Task: estimate the r2SCAN+rVV10 result for ZnGeSbP (#33).
Answer: conduction-band effective mass 0.37 m0

Q: What does r2SCAN+rVV10 give for AgInS2 (silver indium sulfide) (#166)?
A: The conduction-band effective mass is 0.37 m0.

Q: What does r2SCAN give for PdZr2SeS3 (#6)?
A: The conduction-band effective mass is 0.68 m0.

Task: estimate the r2SCAN+rVV10 result for Ca3MgSi2 (#26).
Answer: conduction-band effective mass 0.67 m0

Task: estimate the r2SCAN+rVV10 result for cesium bismuth bromide perovskite.
Answer: conduction-band effective mass 0.42 m0

Task: estimate the r2SCAN result for chalcopyrite copper indium telluride.
Answer: conduction-band effective mass 0.06 m0
Experiment gives it an electron mass of 0.16 m_e (single crystal, density-of-states, from transport analysis, carrier concentration and mobility).

Task: estimate the r2SCAN result for Li4Ba3Si2N6 (#12).
Answer: conduction-band effective mass 0.80 m0

Q: What does r2SCAN+D4 give for 1T-GeS2 (P-3m1)?
A: The conduction-band effective mass is 0.41 m0.

Task: estimate the r2SCAN+rVV10 result for Lu2CI2 (#166).
Answer: conduction-band effective mass 0.48 m0

Task: estimate the r2SCAN+D4 result for Bi3O2S2Cl (#107).
Answer: conduction-band effective mass 0.23 m0

Q: What does r2SCAN+D4 give for Ge2SeCl2 (P-3m1)?
A: The conduction-band effective mass is 0.34 m0.

Task: estimate the r2SCAN result for Pb2ZrTiO6 (PZT 50/50) (#99).
Answer: conduction-band effective mass 1.00 m0

Q: What does PBE give for PbO (lead(II) oxide) (#148)?
A: The conduction-band effective mass is 0.83 m0.

Q: What does r2SCAN give for LiCuHfS3 (Cmc21)?
A: The conduction-band effective mass is 0.76 m0.

Q: What does r2SCAN+rVV10 give for Mn3As2 (#11)?
A: The conduction-band effective mass is 2.15 m0.

Task: estimate the r2SCAN+rVV10 result for LiCrS2 (#141).
Answer: conduction-band effective mass 0.40 m0

Q: What does r2SCAN+rVV10 give for Mg4ReN5 (#87)?
A: The conduction-band effective mass is 0.42 m0.

Q: What does r2SCAN+rVV10 give for CrSeCl (Pmma)?
A: The conduction-band effective mass is 0.31 m0.

Task: estimate the HSE06 with spin-orbit coupling where it matters result for Ba2CaWO6 (Fm-3m) (carriers: both).
Answer: conduction-band effective mass 0.84 m0

Q: What does r2SCAN give for Sr2SnGeO6 (#87)?
A: The conduction-band effective mass is 0.30 m0.

Q: What does r2SCAN+rVV10 give for 6R-PbI2 (R-3m)?
A: The conduction-band effective mass is 0.40 m0.

Task: estimate the r2SCAN+rVV10 result for CaInSeBr3 (#156).
Answer: conduction-band effective mass 0.29 m0

Q: What does r2SCAN give for Na5BiO5 (#12)?
A: The conduction-band effective mass is 0.44 m0.

Task: estimate the r2SCAN result for Sb2(AsO4)(PO4) (#2).
Answer: conduction-band effective mass 1.55 m0